| crystal | system | functional | remark | energy of the transition state with respect to the neutral site plus free H₂ [eV] |
|---|---|---|---|---|
| near-interface oxygen vacancy in a-SiO₂/a-InGaZnO₄, structural model 2 | 1.3 Å into the amorphous InGaZnO4 from interface 2, total charge 0, reaction: the O vacancy + H2 → 2 H on its cations | RPBE | one path at one site in one model; an end point may not be fully relaxed; more than one step, with one saddle converged; not checked against measurements | 2.13 |
| an O vacancy near the interface of amorphous Al2O3 on amorphous In3GaZn2O8 | 0.6 Å into the amorphous In3GaZn2O8 from interface 2, total charge 0, reaction: the O vacancy + H2 → 2 H on its cations | RPBE | one path at one site in one model; more than one step, with one saddle converged; a lower spin state wasn't relaxed; not checked against measurements | 1.43 |